Calculations on orthorhombic Ti2NbMoSi4 (Pmm2) with PET-OMAD-S (machine-learned potential) (remark: without LO-TO splitting) yield a highest zone-center phonon frequency of 436 cm-1.
With PBEsol, we obtain for a sheet of SnO (+1.6% biaxial strain in its plane) (remark: without LO-TO splitting) a highest zone-center phonon frequency of 585 cm-1.
With MACE-MPA-0 (machine-learned potential), we obtain for trigonal GaIn2Sb2As (P3m1) (remark: without LO-TO splitting) a highest zone-center phonon frequency of 200 cm-1.
With PET-OMAD-S (machine-learned potential), we obtain for trigonal ZnSiN2 (P3m1) (remark: without LO-TO splitting) a highest zone-center phonon frequency of 999 cm-1.
Calculations on orthorhombic Ti2CO6 (C222) with MACE-MPA-0 (machine-learned potential) (remark: without LO-TO splitting) yield a highest zone-center phonon frequency of 991 cm-1.
With EAM (force field), we obtain for cubic Zr3Ag (Pm-3m) (ε_biax = -1% in the (001) plane) (remark: without LO-TO splitting) a highest zone-center phonon frequency of 201 cm-1.
Calculations on monoclinic Pb6Se3TeS2 (P2) with PET-OMat-S (machine-learned potential) (remark: without LO-TO splitting) yield a highest zone-center phonon frequency of 192 cm-1.
With PBE, we obtain for rhombohedral Al2CS (R3m) (uniaxial strain ∥ [11-20]: +1%) (remark: without LO-TO splitting) a highest zone-center phonon frequency of 717 cm-1.
With PBEsol, we obtain for a 2D slab of LaI2 (remark: without LO-TO splitting) a highest zone-center phonon frequency of 135 cm-1.
Calculations on hexagonal La4P2Te3 (P-6m2) with MACE-MPA-0 (machine-learned potential) (remark: without LO-TO splitting) yield a highest zone-center phonon frequency of 170 cm-1.
With PBE+D3(BJ), we obtain for β-Sn3N4 (remark: without LO-TO splitting) a highest zone-center phonon frequency of 752 cm-1.
With PBEsol, we obtain for cubic TiGeO4 (F-43m) (under 3 GPa pressure) (remark: without LO-TO splitting) a highest zone-center phonon frequency of 1080 cm-1.